DFT results

With r2SCAN, we obtain for the (10-11) surface of SrBrF3 (P-6m2) (remark: perhaps lowered by a distortion) a surface energy of 0.32 J/m2.
With r2SCAN, we obtain for the NiMn2GaO6 (01-12) surface (P1) a surface energy of 1.10 J/m2.
Calculations on the AlGe2Si2As (0001) surface (P3m1) with r2SCAN (remark: may be polar) yield a surface energy of 1.46 J/m2.
Calculations on the (211) surface of In8AsO8 (Fm-3m) with PBEsol yield a surface energy of 0.44 J/m2.